{"compound": "the reaction CO2* → CO* + O* on Mo(110) precovered with 5.3 C per nm²", "system": "1.12 nm² cell", "method": "r²SCAN+rVV10//rev-vdW-DF2", "remark": "not checked against measurements; the surface itself rearranges; the layer rearranges into a lower form than its reference; the layer has a lower arrangement that the search missed", "ΔE of reaction with adsorbates at infinite separation [eV]": -1.38}
{"compound": "the reaction Ru(C2H5)* + O* → Ru(C2H4)* + OH* on Ru(0001)", "method": "optB88-vdW//rev-vdW-DF2", "remark": "this method puts whole depositions too far uphill", "ΔE of reaction with adsorbates at infinite separation [eV]": 0.51}